Relaxed structures from a DFT study of the reaction O-H* + O-TiBr3* → (O)2TiBr2* + HBr (later ligand exchange; following O-H* + TiBr4 → O-TiBr3* + HBr; the grafted Ti is bonded to one O and one OH of the surface) on amorphous SiO2 with 4.1 OH per nm²

They can include metastable forms and reference structures, such as a clean host or a free molecule. Learned potentials proposed many of the starting structures, and made any amorphous part.

A slab (Br3H11O60Si29Ti), relaxed in r2SCAN+rVV10 with the first 34 atoms held:
104
Lattice="12.0481 0 0 -0.1842 12.0409 0 0 0 25" pbc="T T F"
H 6.495 8.504 6
H 1.397 2.37 6.221
H 5.891 4.253 6.189
H 11.44 11.547 6.235
O 0.269 11.591 6.618
O 0.771 2.226 6.933
O 8.161 3.645 7.092
H 10.633 4.226 7.212
Si 6.606 3.958 7.436
Si 6.571 8.685 7.449
Si 0.771 0.764 7.654
O 7.192 10.182 7.744
H 2.94 4.14 7.884
Si 9.444 3.98 8.027
O 5.941 2.668 8.148
O 7.549 7.546 8.092
O 5.076 8.57 8.086
O 2.237 0.405 8.21
O 6.488 5.182 8.481
O 9.145 0.083 8.704
O 11.695 0.874 8.784
O 9.067 5.368 8.81
O 3.884 10.753 8.875
O 9.703 2.679 8.951
Si 7.654 6.183 8.968
Si 7.948 10.878 9.001
Si 3.326 0.06 9.347
Si 10.2 1.178 9.301
Si 4.285 9.267 9.312
O 8.806 9.659 9.647
O 2.968 8.441 9.835
O 6.863 11.426 10.101
O 5.329 9.28 10.562
O 2.308 11.819 10.685
Si 3.01 4.287 9.326
O 2.997 5.884 9.447
O 4.47 1.166 9.66
Si 5.359 2.518 9.665
O 4.383 3.752 9.987
O 1.808 3.559 10.136
O 7.337 6.428 10.537
Si 2.847 7.014 10.559
O 6.524 2.63 10.804
O 10.322 1.082 10.905
Si 9.206 9.499 11.214
O 1.397 6.786 11.252
O 11.741 3.241 11.545
O 10.682 10.038 11.505
O 4.136 7.011 11.557
O 9.039 3.178 11.737
Si 1.311 3.285 11.657
O 9.023 7.984 11.715
Si 7.088 11.479 11.713
Si 10.446 2.356 11.91
Si 4.958 8.385 11.904
Si 7.606 2.454 11.996
Si 7.683 7.103 11.957
Si 2.01 0.267 12.148
O 7.892 0.869 12.111
O 8.175 10.368 12.093
O 1.972 1.903 12.223
O 0.326 11.801 12.388
O 6.402 7.965 12.493
O 1.717 4.562 12.602
Si 1.164 6.097 12.704
O 5.83 11.248 12.702
Si 11.394 10.612 12.839
O 3.955 9.211 12.859
O 8.045 6.067 13.14
O 11.698 6.066 13.3
O 2.75 11.578 13.265
O 10.665 1.85 13.413
O 0.162 9.337 13.41
O 7.161 2.859 13.514
O 1.909 7.158 13.699
O 10.329 11.276 13.884
Si 3.345 10.231 13.962
Si 1.099 8.426 14.371
Si 5.936 11.272 14.355
Si 10.274 0.725 14.509
Si 8.269 6.399 14.715
H 7.531 9.655 14.73
O 6.174 0.772 14.827
Si 7.335 1.876 14.8
O 8.758 1.132 14.948
Br 4.216 3.808 14.938
Si 11.402 6.273 14.91
O 2.248 9.447 14.878
O 7.245 10.56 14.93
O 4.558 10.658 14.927
O 9.816 6.289 15.111
O 7.76 7.897 15.105
O 0.072 7.675 15.391
O 7.389 5.344 15.572
H 6.908 7.896 15.572
O 11.255 0.801 15.79
O 11.97 5.026 15.778
O 7.067 2.836 16.125
H 0.835 5.063 16.07
H 11.309 1.631 16.267
Ti 5.882 4.766 16.312
Br 4.87 6.941 16.529
H 7.028 2.371 16.969
Br 5.864 4.153 18.611

A slab (Br3H11O60Si29Ti), relaxed in r2SCAN+rVV10 with the first 34 atoms held:
104
Lattice="12.0481 0 0 -0.1842 12.0409 0 0 0 25" pbc="T T F"
H 6.495 8.504 6
H 1.397 2.37 6.221
H 5.891 4.253 6.189
H 11.44 11.547 6.235
O 0.269 11.591 6.618
O 0.771 2.226 6.933
O 8.161 3.645 7.092
H 10.633 4.226 7.212
Si 6.606 3.958 7.436
Si 6.571 8.685 7.449
Si 0.771 0.764 7.654
O 7.192 10.182 7.744
H 2.94 4.14 7.884
Si 9.444 3.98 8.027
O 5.941 2.668 8.148
O 7.549 7.546 8.092
O 5.076 8.57 8.086
O 2.237 0.405 8.21
O 6.488 5.182 8.481
O 9.145 0.083 8.704
O 11.695 0.874 8.784
O 9.067 5.368 8.81
O 3.884 10.753 8.875
O 9.703 2.679 8.951
Si 7.654 6.183 8.968
Si 7.948 10.878 9.001
Si 3.326 0.06 9.347
Si 10.2 1.178 9.301
Si 4.285 9.267 9.312
O 8.806 9.659 9.647
O 2.968 8.441 9.835
O 6.863 11.426 10.101
O 5.329 9.28 10.562
O 2.308 11.819 10.685
Si 3.016 4.299 9.33
O 3.028 5.894 9.462
O 4.47 1.161 9.656
Si 5.358 2.512 9.658
O 4.381 3.743 9.99
O 1.802 3.607 10.154
O 7.307 6.463 10.514
Si 2.859 7.023 10.573
O 6.537 2.605 10.774
O 10.341 1.089 10.902
Si 9.18 9.479 11.222
O 1.407 6.797 11.265
O 11.726 3.272 11.543
O 10.65 10.036 11.513
O 4.133 7.036 11.588
O 9.039 3.175 11.729
Si 1.293 3.318 11.667
O 9.007 7.968 11.743
Si 7.085 11.501 11.707
Si 10.447 2.363 11.911
Si 4.98 8.396 11.927
Si 7.61 2.443 11.971
Si 7.675 7.062 11.959
Si 2.001 0.291 12.137
O 7.952 0.866 12.076
O 8.132 10.343 12.108
O 1.957 1.928 12.212
O 0.312 11.824 12.363
O 6.416 7.938 12.525
O 1.667 4.588 12.641
Si 1.159 6.14 12.729
O 5.831 11.352 12.714
Si 11.389 10.634 12.821
O 4.01 9.258 12.884
O 8.023 5.89 12.996
O 11.688 6.17 13.318
O 2.744 11.611 13.254
O 10.711 1.834 13.402
O 0.194 9.378 13.38
O 7.083 2.834 13.453
O 1.916 7.201 13.715
O 10.313 11.285 13.868
Si 3.372 10.288 13.965
H 7.825 10.153 14.215
Si 1.131 8.493 14.364
Si 5.939 11.341 14.37
Si 10.257 0.74 14.499
Si 8.571 5.619 14.49
O 9.279 4.16 14.556
Si 7.335 1.962 14.808
Br 4.241 4.048 14.798
O 6.206 0.816 14.913
O 8.744 1.162 14.914
Si 11.279 6.511 14.877
O 9.682 6.737 14.917
O 2.272 9.507 14.879
O 7.178 10.441 14.867
O 4.551 10.761 14.945
H 10.079 4.112 15.097
O 0.082 7.798 15.405
O 7.304 5.707 15.496
O 11.207 0.789 15.807
O 11.574 5.211 15.826
O 7.081 3.005 16.053
H 0.427 5.043 16.111
Ti 5.771 5.163 16.207
Br 4.666 7.228 16.417
H 10.981 1.388 16.52
H 6.875 2.605 16.906
Br 5.794 4.448 18.48

A slab (Br3H11O60Si29Ti), relaxed in r2SCAN+rVV10 with the first 34 atoms held:
104
Lattice="12.0481 0 0 -0.1842 12.0409 0 0 0 25" pbc="T T F"
H 6.495 8.504 6
H 1.397 2.37 6.221
H 5.891 4.253 6.189
H 11.44 11.547 6.236
O 0.269 11.59 6.618
O 0.771 2.226 6.933
O 8.161 3.645 7.092
H 10.634 4.226 7.212
Si 6.606 3.958 7.436
Si 6.571 8.685 7.449
Si 0.771 0.764 7.654
O 7.192 10.182 7.744
H 2.94 4.14 7.884
Si 9.444 3.98 8.027
O 5.941 2.668 8.148
O 7.549 7.546 8.092
O 5.076 8.57 8.086
O 2.237 0.405 8.21
O 6.488 5.182 8.481
O 9.145 0.083 8.704
O 11.695 0.874 8.784
O 9.067 5.368 8.81
O 3.884 10.753 8.875
O 9.703 2.679 8.951
Si 7.654 6.183 8.968
Si 7.948 10.878 9
Si 3.326 0.06 9.346
Si 10.2 1.178 9.301
Si 4.285 9.267 9.312
O 8.806 9.659 9.647
O 2.968 8.441 9.835
O 6.863 11.426 10.101
O 5.329 9.28 10.562
O 2.308 11.819 10.685
Si 3.013 4.296 9.33
O 3.007 5.891 9.458
O 4.473 1.165 9.661
Si 5.363 2.517 9.67
O 4.387 3.752 9.987
O 1.812 3.583 10.152
O 7.319 6.425 10.531
Si 2.847 7.019 10.573
O 6.522 2.622 10.823
O 10.329 1.087 10.903
Si 9.202 9.472 11.213
O 1.406 6.786 11.28
O 11.734 3.26 11.536
O 10.686 9.999 11.49
O 4.137 7.024 11.571
Si 1.302 3.306 11.67
O 9 7.962 11.72
Si 7.103 11.483 11.702
O 9.042 3.176 11.768
Si 10.455 2.358 11.912
Si 4.959 8.396 11.91
Si 7.61 2.443 12.012
Si 7.655 7.081 11.961
Si 2.01 0.28 12.143
O 7.927 0.861 12.088
O 8.187 10.367 12.101
O 1.96 1.914 12.219
O 0.326 11.798 12.366
O 6.408 7.995 12.489
O 1.692 4.571 12.636
Si 1.164 6.116 12.746
O 5.852 11.281 12.708
Si 11.425 10.582 12.805
O 3.963 9.245 12.853
O 7.94 6.021 13.139
O 11.694 6.135 13.324
O 2.759 11.609 13.268
O 10.713 1.827 13.402
O 0.234 9.332 13.353
O 7.162 2.79 13.545
O 1.94 7.171 13.722
O 10.347 11.232 13.856
Si 3.353 10.258 13.96
Si 1.144 8.451 14.374
H 8.016 10.369 14.443
Si 5.947 11.233 14.352
Si 10.345 0.694 14.489
Si 8.218 6.393 14.708
Si 7.399 1.821 14.831
O 9.699 7.048 14.796
O 7.148 10.256 14.849
O 6.245 0.705 14.899
O 8.804 1.031 14.897
Si 11.223 6.532 14.85
O 2.271 9.485 14.889
O 4.568 10.666 14.935
H 7.086 8.314 15.178
O 7.11 7.36 15.345
O 0.098 7.772 15.408
O 8.196 5.004 15.559
O 11.43 5.197 15.736
O 11.318 0.738 15.765
O 7.176 2.697 16.215
H 11.188 1.45 16.402
H 11.261 5.244 16.682
H 6.445 2.384 16.762
Ti 8.147 4.44 17.248
Br 9.794 2.849 17.963
Br 9.151 6.336 18.266
Br 6.09 4.464 18.436

A slab (Br3H11O60Si29Ti), relaxed in r2SCAN+rVV10 with the first 34 atoms held:
104
Lattice="12.0481 0 0 -0.1842 12.0409 0 0 0 25" pbc="T T F"
H 6.495 8.504 6
H 1.397 2.37 6.221
H 5.891 4.253 6.189
H 11.44 11.547 6.235
O 0.269 11.591 6.618
O 0.771 2.226 6.933
O 8.161 3.645 7.092
H 10.633 4.226 7.212
Si 6.606 3.958 7.436
Si 6.571 8.685 7.449
Si 0.771 0.764 7.654
O 7.192 10.182 7.744
H 2.94 4.14 7.884
Si 9.444 3.98 8.027
O 5.941 2.668 8.148
O 7.549 7.546 8.092
O 5.076 8.57 8.086
O 2.237 0.405 8.21
O 6.488 5.182 8.481
O 9.145 0.083 8.704
O 11.695 0.874 8.784
O 9.067 5.368 8.81
O 3.884 10.753 8.875
O 9.703 2.679 8.951
Si 7.654 6.183 8.968
Si 7.948 10.878 9.001
Si 3.326 0.06 9.347
Si 10.2 1.178 9.301
Si 4.285 9.267 9.312
O 8.806 9.659 9.647
O 2.968 8.441 9.835
O 6.863 11.426 10.101
O 5.329 9.28 10.562
O 2.308 11.819 10.685
Si 3.021 4.285 9.323
O 3.022 5.882 9.441
O 4.471 1.163 9.659
Si 5.362 2.513 9.663
O 4.391 3.749 9.99
O 1.819 3.548 10.122
O 7.334 6.42 10.536
Si 2.857 7.012 10.551
O 6.531 2.616 10.796
O 10.339 1.093 10.905
O 1.398 6.776 11.222
Si 9.182 9.498 11.223
O 11.753 3.258 11.531
O 10.646 10.059 11.532
Si 1.324 3.284 11.645
O 4.135 7.017 11.562
O 9.045 3.197 11.705
O 9.022 7.977 11.696
Si 7.08 11.502 11.707
Si 10.452 2.382 11.89
Si 4.974 8.379 11.912
Si 7.623 2.457 11.977
Si 7.699 7.078 11.962
Si 1.994 0.259 12.145
O 7.935 0.873 12.085
O 8.133 10.358 12.108
O 1.964 1.895 12.219
O 0.305 11.803 12.398
O 6.414 7.94 12.502
O 1.75 4.561 12.578
Si 1.173 6.088 12.674
O 5.811 11.345 12.7
O 3.999 9.218 12.885
Si 11.369 10.622 12.862
O 8.085 6.03 13.124
O 11.709 6.028 13.262
O 2.723 11.554 13.257
O 10.653 1.897 13.406
O 0.12 9.348 13.448
O 7.18 2.855 13.49
O 1.896 7.168 13.664
O 10.299 11.308 13.904
Si 3.329 10.22 13.97
Si 1.07 8.405 14.369
Si 5.88 11.335 14.351
Si 10.283 0.779 14.506
H 7.98 10.533 14.534
Si 8.398 6.43 14.679
Si 7.346 1.922 14.811
Br 4.266 3.894 14.844
O 6.18 0.815 14.869
O 8.742 1.097 14.932
Si 11.456 6.167 14.889
O 8.332 8.016 14.923
H 7.522 8.544 14.947
O 2.232 9.424 14.872
O 7.09 10.396 14.882
O 4.517 10.72 14.938
O 9.884 5.992 15.121
O 0.05 7.612 15.368
O 7.336 5.594 15.579
O 0.12 4.954 15.698
O 11.271 0.878 15.777
H 1.033 5.068 15.973
O 7.148 2.96 16.067
H 11.443 1.745 16.152
Ti 5.816 5.004 16.253
Br 4.698 7.085 16.422
H 7.173 2.594 16.959
Br 5.852 4.332 18.534

A slab (Br2H10O60Si29Ti), relaxed in r2SCAN+rVV10 with the first 34 atoms held:
102
Lattice="12.0481 0 0 -0.1842 12.0409 0 0 0 25" pbc="T T F"
H 6.495 8.504 6
H 1.397 2.37 6.221
H 5.891 4.253 6.189
H 11.44 11.547 6.235
O 0.269 11.591 6.618
O 0.771 2.226 6.933
O 8.161 3.645 7.092
H 10.633 4.226 7.212
Si 6.606 3.958 7.436
Si 6.571 8.685 7.449
Si 0.771 0.764 7.654
O 7.192 10.182 7.744
H 2.94 4.14 7.884
Si 9.444 3.98 8.027
O 5.941 2.668 8.148
O 7.549 7.546 8.092
O 5.076 8.57 8.086
O 2.237 0.405 8.21
O 6.488 5.182 8.481
O 9.145 0.083 8.704
O 11.695 0.874 8.784
O 9.067 5.368 8.81
O 3.884 10.753 8.875
O 9.703 2.679 8.951
Si 7.654 6.183 8.968
Si 7.948 10.878 9.001
Si 3.326 0.06 9.347
Si 10.2 1.178 9.301
Si 4.285 9.267 9.312
O 8.806 9.659 9.647
O 2.968 8.441 9.835
O 6.863 11.426 10.101
O 5.329 9.28 10.562
O 2.308 11.819 10.685
Si 3.026 4.287 9.323
O 3.03 5.884 9.441
O 4.47 1.163 9.658
Si 5.363 2.511 9.661
O 4.395 3.748 9.991
O 1.823 3.558 10.129
O 7.336 6.407 10.543
Si 2.857 7.012 10.551
O 6.541 2.608 10.779
O 10.351 1.101 10.904
O 1.399 6.77 11.223
Si 9.177 9.492 11.224
O 11.757 3.274 11.531
O 10.64 10.055 11.54
O 4.132 7.02 11.566
O 9.05 3.2 11.707
Si 1.327 3.291 11.65
O 9.02 7.967 11.686
Si 7.084 11.502 11.708
Si 10.46 2.391 11.888
Si 4.974 8.381 11.911
Si 7.629 2.449 11.963
Si 7.696 7.074 11.967
Si 1.992 0.262 12.143
O 7.958 0.869 12.067
O 8.123 10.346 12.107
O 1.961 1.897 12.219
O 0.305 11.802 12.393
O 6.412 7.942 12.501
O 1.757 4.563 12.593
Si 1.177 6.09 12.681
O 5.817 11.372 12.709
O 4.007 9.226 12.887
Si 11.367 10.625 12.864
O 8.07 6.054 13.163
O 11.716 6.032 13.277
O 2.724 11.562 13.257
O 10.673 1.907 13.403
O 7.154 2.845 13.462
O 0.125 9.354 13.452
O 1.903 7.176 13.664
O 10.305 11.318 13.907
Si 3.337 10.232 13.968
Si 1.079 8.415 14.37
Si 5.88 11.375 14.361
Si 10.288 0.791 14.501
Si 8.423 6.53 14.69
H 8.003 10.709 14.671
Si 7.354 1.946 14.815
O 8.449 8.128 14.828
H 7.667 8.701 14.842
O 6.17 0.854 14.882
O 8.739 1.096 14.9
Si 11.463 6.181 14.903
O 2.245 9.429 14.872
O 7.102 10.448 14.896
O 4.525 10.732 14.935
O 9.888 6.026 15.138
Br 4.277 4.496 15.253
O 0.07 7.621 15.378
O 0.111 4.963 15.718
O 7.332 5.831 15.677
O 11.261 0.887 15.783
H 1.018 5.074 16.013
O 7.203 2.975 16.055
H 11.391 1.745 16.193
Ti 6.357 4.526 16.366
Br 6.079 4.851 18.667

A slab (Br2H10O60Si29Ti), relaxed in r2SCAN+rVV10 with the first 34 atoms held:
102
Lattice="12.0481 0 0 -0.1842 12.0409 0 0 0 25" pbc="T T F"
H 6.495 8.504 6
H 1.397 2.37 6.221
H 5.891 4.253 6.189
H 11.44 11.547 6.236
O 0.269 11.59 6.618
O 0.771 2.226 6.933
O 8.161 3.645 7.092
H 10.634 4.226 7.212
Si 6.606 3.958 7.436
Si 6.571 8.685 7.449
Si 0.771 0.764 7.654
O 7.192 10.182 7.744
H 2.94 4.14 7.884
Si 9.444 3.98 8.027
O 5.941 2.668 8.148
O 7.549 7.546 8.092
O 5.076 8.57 8.086
O 2.237 0.405 8.21
O 6.488 5.182 8.481
O 9.145 0.083 8.704
O 11.695 0.874 8.784
O 9.067 5.368 8.81
O 3.884 10.753 8.875
O 9.703 2.679 8.951
Si 7.654 6.183 8.968
Si 7.948 10.878 9
Si 3.326 0.06 9.346
Si 10.2 1.178 9.301
Si 4.285 9.267 9.312
O 8.806 9.659 9.647
O 2.968 8.441 9.835
O 6.863 11.426 10.101
O 5.329 9.28 10.562
O 2.308 11.819 10.685
Si 3.025 4.287 9.323
O 3.027 5.884 9.443
O 4.47 1.163 9.658
Si 5.362 2.512 9.661
O 4.394 3.748 9.991
O 1.822 3.557 10.128
O 7.335 6.408 10.542
Si 2.857 7.012 10.553
O 6.54 2.61 10.781
O 10.354 1.102 10.904
O 1.4 6.771 11.229
Si 9.178 9.492 11.224
O 11.758 3.275 11.535
O 10.641 10.055 11.536
O 4.133 7.021 11.567
O 9.051 3.201 11.703
Si 1.329 3.291 11.651
O 9.022 7.967 11.684
Si 7.086 11.501 11.709
Si 10.46 2.392 11.888
Si 4.975 8.382 11.912
Si 7.631 2.449 11.962
Si 7.697 7.075 11.965
Si 1.993 0.263 12.142
O 7.96 0.869 12.064
O 8.124 10.345 12.106
O 1.963 1.898 12.218
O 0.306 11.803 12.39
O 6.414 7.944 12.501
O 1.762 4.562 12.593
Si 1.18 6.089 12.686
O 5.82 11.373 12.714
O 4.007 9.227 12.887
Si 11.371 10.623 12.86
O 8.071 6.055 13.162
O 11.719 6.028 13.283
O 2.724 11.563 13.256
O 10.668 1.908 13.404
O 0.131 9.352 13.443
O 7.162 2.843 13.464
O 1.906 7.175 13.669
O 10.314 11.316 13.907
Si 3.337 10.233 13.967
Si 1.081 8.416 14.369
Si 5.879 11.379 14.366
Si 10.292 0.788 14.5
Si 8.423 6.536 14.687
Si 7.36 1.945 14.816
O 8.454 8.133 14.822
H 7.681 8.718 14.814
H 7.999 10.761 14.764
O 6.171 0.858 14.886
O 8.739 1.082 14.898
Si 11.463 6.186 14.907
O 2.245 9.431 14.872
O 7.097 10.451 14.909
O 4.523 10.735 14.935
O 9.887 6.03 15.138
Br 4.284 4.477 15.278
O 0.067 7.628 15.378
O 0.114 4.974 15.728
O 7.331 5.837 15.674
O 11.262 0.887 15.783
O 7.224 2.976 16.056
H 0.999 5.111 16.073
H 11.376 1.74 16.207
Ti 6.372 4.524 16.372
Br 6.109 4.85 18.676

A slab (Br2H10O60Si29Ti), relaxed in r2SCAN+rVV10 with the first 34 atoms held:
102
Lattice="12.0481 0 0 -0.1842 12.0409 0 0 0 25" pbc="T T F"
H 6.495 8.504 6
H 1.397 2.37 6.221
H 5.891 4.253 6.189
H 11.44 11.547 6.235
O 0.269 11.591 6.618
O 0.771 2.226 6.933
O 8.161 3.645 7.092
H 10.633 4.226 7.212
Si 6.606 3.958 7.436
Si 6.571 8.685 7.449
Si 0.771 0.764 7.654
O 7.192 10.182 7.744
H 2.94 4.14 7.884
Si 9.444 3.98 8.027
O 5.941 2.668 8.148
O 7.549 7.546 8.092
O 5.076 8.57 8.086
O 2.237 0.405 8.21
O 6.488 5.182 8.481
O 9.145 0.083 8.704
O 11.695 0.874 8.784
O 9.067 5.368 8.81
O 3.884 10.753 8.875
O 9.703 2.679 8.951
Si 7.654 6.183 8.968
Si 7.948 10.878 9.001
Si 3.326 0.06 9.347
Si 10.2 1.178 9.301
Si 4.285 9.267 9.312
O 8.806 9.659 9.647
O 2.968 8.441 9.835
O 6.863 11.426 10.101
O 5.329 9.28 10.562
O 2.308 11.819 10.685
Si 3.03 4.29 9.323
O 3.039 5.887 9.438
O 4.471 1.163 9.659
Si 5.364 2.511 9.661
O 4.396 3.748 9.992
O 1.825 3.564 10.128
O 7.336 6.409 10.543
Si 2.858 7.011 10.552
O 6.545 2.609 10.778
O 10.356 1.104 10.905
O 1.403 6.759 11.224
Si 9.175 9.492 11.224
O 11.763 3.277 11.535
O 10.639 10.057 11.531
O 4.132 7.023 11.568
O 9.055 3.201 11.711
Si 1.334 3.296 11.651
O 9.019 7.968 11.689
Si 7.085 11.505 11.707
Si 10.466 2.394 11.888
Si 4.973 8.383 11.913
Si 7.633 2.45 11.962
Si 7.694 7.075 11.968
Si 1.993 0.266 12.14
O 7.967 0.87 12.058
O 8.123 10.348 12.108
O 1.967 1.901 12.216
O 0.301 11.813 12.384
O 6.412 7.946 12.501
O 1.764 4.561 12.597
Si 1.184 6.089 12.689
O 5.816 11.385 12.708
Si 11.373 10.627 12.85
O 4.007 9.231 12.888
O 8.065 6.054 13.164
O 11.719 6.029 13.276
O 2.717 11.563 13.258
O 10.682 1.915 13.409
O 0.138 9.366 13.441
O 7.16 2.838 13.463
O 1.905 7.191 13.655
O 10.311 11.316 13.901
Si 3.333 10.234 13.969
Si 1.08 8.418 14.367
Si 5.874 11.383 14.36
Si 10.282 0.794 14.488
H 7.989 10.684 14.608
Si 8.414 6.529 14.693
Si 7.355 1.941 14.816
O 8.434 8.13 14.829
O 6.161 0.859 14.889
O 8.727 1.062 14.878
Si 11.465 6.193 14.903
H 7.645 8.691 14.851
O 2.239 9.438 14.877
O 7.096 10.452 14.89
O 4.519 10.74 14.936
O 9.885 6.034 15.131
Br 4.304 4.443 15.303
O 0.05 7.642 15.364
H -0.064 4.163 15.728
O 0.23 5.076 15.739
O 7.332 5.829 15.684
O 11.257 1.054 15.753
O 7.245 2.965 16.061
Ti 6.382 4.508 16.387
H 11.266 0.435 16.485
Br 6.139 4.819 18.695
